Calculated properties

compound & space group & system & functional & remark & result \\
\hline
GaB2As3 & P3m1 & on the lattice of GaB2P3 & SCAN & - & density of states within about 0.2 eV of the Fermi level 0.070 states/eV per atom \\
TiSn2Te6 & P-31m & - & rVV10 & doubtful: it relaxed to a cell whose proportions differ from the given one's by over 8%; without LO-TO splitting & highest zone-center phonon frequency 203 cm-1 \\
TiCo2Al3 & P4/mmm & - & DFT-HSE06 & without LO-TO splitting & highest zone-center phonon frequency 429 cm-1 \\
NaRbZnS$_{2}$ & #156 & - & DFT-PBEsol & doubtful: the cell is unstable against strain in DFT & elastic constant C11 44.35 GPa; elastic constant C12 32.83 GPa; elastic constant C13 15.28 GPa; elastic constant C33 66.46 GPa; elastic constant C44 -8.40 GPa \\
IrNiCu & #107 & constrained to the CoNiCu lattice & DFT-r2SCAN & - & mean distance to the nearest neighbour 2.440 Å; mean distance from the Ir site to its 12 nearest neighbours 2.515 Å \\
In$_{2}$AlGaSe$_{4}$ & #5 & - & PET-MAD-S 1.6 (machine-learned potential) & without LO-TO splitting & highest zone-center phonon frequency 386 cm-1 \\
AgAuCuNbTe$_{4}$ & #16 & - & DFT-r2SCAN & - & mean electron effective mass 0.88 m_e \\
Ni$_{2}$SnO$_{4}$ & #227 & - & DFT-PBEsol & not the ground state & Poisson's ratio (Hill average) 0.381; longitudinal speed of sound in a polycrystal 6.185 km/s; transverse speed of sound in a polycrystal 2.709 km/s; elastic Debye temperature 410.2 K \\
BiSbSeTe2 & P2/m & - & r²SCAN+D3(BJ) & - & hole mass (harmonic mean over directions) 0.140 m_e \\
Zr$_{2}$WV$_{3}$ & #166 & - & PET-OMat-S (machine-learned potential) & without LO-TO splitting & highest zone-center phonon frequency 287 cm-1 \\
Cu2SnCl6 & R-3 & - & r²SCAN+D3(BJ) & - & theoretical smallest direct gap 0.904 eV \\
Ge$_{3}$S$_{2}$Se$_{4}$ & #156 & - & TPSS & - & density of states within about 0.2 eV of the Fermi level 0.147 states/eV per atom \\
Ga$_{5}$AlP$_{2}$As$_{4}$ & #146 & +3.6% uniaxial strain parallel to [1$\bar{1}$00] & SevenNet-0 (machine-learned potential) & - & volume 23.0 Å³/atom \\
LaCu2BiO2Se2 & P4mm & +0.5% biaxial strain in the (100) plane & DFT-r2SCAN & - & theoretical band gap 0.39 eV \\
SrCaO2 & P4/mmm & - & DFT-r2SCAN & - & volume 15.6 Å³/atom \\
Sn2Si3Se6 & C2 & - & HSE03 & - & volume 24.1 Å³/atom \\
ZrSn2S4Se2 & P3m1 & at 3 GPa & HSE06+D3(BJ) & - & lowest optical phonon at the zone centre (negative if imaginary) 35.75 cm⁻¹ \\
LaAg$_{3}$Si$_{2}$ & #65 & - & DFT-PBEsol & without LO-TO splitting & highest zone-center phonon frequency 282 cm-1 \\
Ba3Pt3AlZn2In3 & Cm & - & DFT-r2SCAN & - & density of states within about 0.4 eV of the Fermi level 0.522 states/eV per atom; highest zone-centre vibration of the computed cell 313.1 cm⁻¹ \\
CdHgZn$_{2}$Se$_{4}$ & #111 & - & Stillinger-Weber (force field) & - & shear modulus (Hill average) 25.67 GPa; Young's modulus (Hill average) 67.23 GPa; elastic constant C11 88.67 GPa; elastic constant C12 49.58 GPa; elastic constant C13 42.61 GPa; elastic constant C33 83.23 GPa \\
In5N2PSb2 & Cm & - & DFT-PBEsol & - & theoretical band gap 0.00 eV \\
PZT 50/50 & #6 & - & DFT-PBEsol & - & volume 16.2 Å³/atom \\
NaBC & #194 & - & TM & - & theoretical band gap 0.79 eV \\
CdHg$_{5}$S$_{2}$Se$_{4}$ & #1 & - & PET-MAD-S 1.6 (machine-learned potential) & - & volume 28.4 Å³/atom \\
Mo$_{2}$NiRh & #25 & constrained to the Mo$_{2}$IrRh lattice & DFT-r2SCAN & - & electron-phonon coupling constant λ 0.513; electrons' mean free path at 300 K 4.121 nm \\
scandium(III) selenide & #11 & - & DFT-PBEsol & doubtful & mean electronic relative permittivity 9.625; long-wavelength refractive index (mean over directions) 3.102 \\
Cs$_{2}$NaInBr$_{4}$ & #10 & - & DFT-HSE06 & - & theoretical smallest direct gap 3.764 eV \\
Sn$_{2}$GePb$_{5}$ & #35 & (001) plane strained biaxially by +2% & DFT-r2SCAN & - & density of states within about 0.2 eV of the Fermi level 0.204 states/eV per atom; energy relative to the unstrained cell 3.640 meV/atom; mean in-plane stress, positive in tension 0.761 GPa \\
CuAgGeS$_{2}$Te & #8 & (010) plane strained biaxially by -1.5% & DFT-r2SCAN & - & volume 22.5 Å³/atom \\
ScCo$_{2}$Pb & #225 & - & PET-OMat-S (machine-learned potential) & - & shear modulus (Hill average) 68.64 GPa; Young's modulus (Hill average) 175.4 GPa; elastic constant C11 207.1 GPa; elastic constant C12 93.86 GPa; elastic constant C44 78.04 GPa; Poisson's ratio (Hill average) 0.278 \\
IrPd$_{2}$Al$_{4}$ & #65 & - & r²SCAN+SOC & - & formation energy -0.84 eV/atom \\
YAu$_{2}$Si$_{2}$ & #139 & [110]–[001] shear strain: +2.25% & DFT-HSE06 & - & lowest optical phonon at the zone centre (negative if imaginary) 49.63 cm⁻¹ \\